the gas-phase reaction Sc(nPr)3 → Sc(nPr)2 + nPr by a collision-limit estimate on PBE0-D3(BJ) (remark: not checked against measurements) -> log10 of an upper bound on the high-pressure rate constant in s⁻¹ (200 °C) -10.1, log10 of an upper bound on the high-pressure rate constant in s⁻¹ (300 °C) -4.8, log10 of an upper bound on the high-pressure rate constant in s⁻¹ (400 °C) -1.0
h-BN, Ni substituting for B, under the most favourable growth conditions for the dopant, Δμ_Ni = 0 eV and Δμ_B = -1.77 eV relative to the elemental phases by r2SCAN+rVV10 with HSE06 band edges (remark: not converged with the cell's size; not checked against measurements) -> formation energy with Fermi level at valence band top (charge +1) 4.04 eV, formation energy with Fermi level at valence band top (charge 0) 5.08 eV, formation energy with Fermi level at valence band top (charge -1) 7.81 eV, formation energy with Fermi level at valence band top (charge -2) 13.07 eV, formation energy with Fermi level in mid gap 5.06 eV
RuAl in Pm3̄m, no. 221, randomly distributed substitutional Mo on Al sites, mean over directions with stationary atoms, defect-to-lattice-site ratio 6.1:100, or 12% of the aluminum positions by PBEsol + Kubo-Greenwood (remark: not checked against measurements) -> residual resistivity 36.1 μΩ cm, residual resistivity per defect concentration 5.9 μΩ cm per % of sites
amorphous oxide with a metal composition of In:Ga:Zn = 2:1:1, O atom (bonded to 2 In, 1 Ga and 1 Zn at 1.88 to 2.17 Å), sample 1, generated by quenching, no defect introduced by LAK on r2SCAN geometries (remark: such values missed their lab check; a learned potential made the glass) -> quadrupole coupling C_Q of ¹⁷O -3.38 MHz
low-density a-InGaZnO₄ model with ρ = 5.53 g·cm⁻³, O atom (neighbours Zn at 1.91 Å (which has 4 O), Ga at 1.92 Å (5 O), Zn at 2.00 Å (4 O), Ga at 2.09 Å (4 O); 2.44 Å from the defect) at interstitial H (charge -1; as H on metal; nearest metals Ga at 1.6 Å, Zn at 2.0 Å, Ga at 2.6 Å, Zn at 3.1 Å and In at 3.2 Å) by HSE06 on r2SCAN geometries (remark: such values missed their lab check; a learned potential made the glass; usually not the lowest form at this charge) -> quadrupole coupling C_Q of ¹⁷O 2.66 MHz, field-gradient asymmetry η 0.24
Ti(OiPr)4 adsorbed on hydroxylated monoclinic ZrO2(-111), with 4.5 bridging OH per nm², coverage 0.56 per nm², intact by r2SCAN+rVV10 (remark: not checked against measurements; a bond of the surface opens) -> adsorption energy (negative if bound) -3.20 eV
GaN in P63mc, wurtzite structure, under a constant hydrostatic tension of 2 GPa, in tension along [0001], other stresses relaxed, stress and strain counted from the hydrostatic state by RPBE -> true tensile stress (at 12.5% tensile strain) 23.6 GPa, true tensile stress (at 13.1% tensile strain) 23.2 GPa, true tensile stress (at 13.8% tensile strain) 22.7 GPa, true tensile stress (at 15% tensile strain) 20.2 GPa
SiMe2(NMe2)2 adsorbed on β-Si3N4(0001) with 6.0 OH and 6.0 NH per nm², molecular adsorption, coverage 0.67 nm⁻² by RPBE-D3//r2SCAN+rVV10 (remark: not checked against measurements; the surface is metastable, as it has a lower form) -> adsorption energy (negative if bound) -0.93 eV